Q: What does MACE-MPA-0+D3(BJ) (machine-learned potential) give for TiSiO4 in Cmmm, #65?
A: The lowest optical-branch frequency at the BZ center (negative for an imaginary mode) is 179.7 cm⁻¹.

Q: What does DFT (PBEsol) give for Sr2ZrTiO6 in P4mm, #99 (remark: doubtful)?
A: The lowest optical-branch frequency at the BZ center (negative for an imaginary mode) is -115.7 cm⁻¹.

Q: What does DFT (PBEsol) give for TiMoN2 in P-3m1?
A: The lowest optical-branch frequency at the BZ center (negative for an imaginary mode) is 233.8 cm⁻¹.

Task: estimate the GFN1-xTB (tight binding) result for SiGe in Ama2.
Answer: lowest optical-branch frequency at the BZ center (negative for an imaginary mode) 59.09 cm⁻¹

Task: estimate the DFT (PBEsol) result for CuZn2GaS4 in I-42m, #121 (ε_[001] = -0.75%, uniaxial).
Answer: lowest optical-branch frequency at the BZ center (negative for an imaginary mode) 87.09 cm⁻¹

Task: estimate the PET-OMat-S (machine-learned potential) result for Ca2BiBr in P-6m2, #187.
Answer: lowest optical-branch frequency at the BZ center (negative for an imaginary mode) 36.51 cm⁻¹

Task: estimate the DFT (PBEsol) result for HfTiZr2O8 in I-42m, #121 (under biaxial strain of +2.25% in the (001) plane).
Answer: lowest optical-branch frequency at the BZ center (negative for an imaginary mode) 82.26 cm⁻¹, mean high-frequency relative permittivity 5.708, direction-averaged n(0) 2.389 and birefringence n∥ − n⊥ relative to the optic axis -0.187

Task: estimate the PET-MAD-S 1.6 (machine-learned potential) result for cubic Ag2O in Pn-3m, #224 (+1.5% [110] uniaxial strain, lateral dimensions fixed).
Answer: lowest optical-branch frequency at the BZ center (negative for an imaginary mode) 41.36 cm⁻¹

Q: What does MACE-MPA-0 (machine-learned potential) give for Y4GaN5 in R-3m?
A: The lowest optical-branch frequency at the BZ center (negative for an imaginary mode) is 58.94 cm⁻¹.

Task: estimate the optB86b-vdW result for GeSi3 in R3m, #160.
Answer: lowest optical-branch frequency at the BZ center (negative for an imaginary mode) 91.99 cm⁻¹

Task: estimate the DFT (PBEsol) result for matlockite (PbFCl) in P4/nmm, #129 (under biaxial strain of -2.25% in the (001) plane).
Answer: lowest optical-branch frequency at the BZ center (negative for an imaginary mode) 46.44 cm⁻¹

Task: estimate the PET-MAD-S 1.6 (machine-learned potential) result for SnPbSi6 in R3m, #160.
Answer: lowest optical-branch frequency at the BZ center (negative for an imaginary mode) 69.65 cm⁻¹

Task: estimate the MACE-MPA-0 (machine-learned potential) result for GeVCSn in P3m1, #156.
Answer: lowest optical-branch frequency at the BZ center (negative for an imaginary mode) -25.62 cm⁻¹

Q: What does PET-MAD-S 1.6+D3(BJ) (machine-learned potential) give for CsHgSb in P63/mmc, #194?
A: The lowest optical-branch frequency at the BZ center (negative for an imaginary mode) is 28.11 cm⁻¹.

Q: What does DFT (PBEsol) give for ZrGeO4 in Cmmm, #65?
A: The lowest optical-branch frequency at the BZ center (negative for an imaginary mode) is 122.8 cm⁻¹, the mean high-frequency relative permittivity is 4.934 and the direction-averaged n(0) is 2.221.

Q: What does rVV10 give for Sn3S4Se2 in P-3m1?
A: The lowest optical-branch frequency at the BZ center (negative for an imaginary mode) is 22.03 cm⁻¹.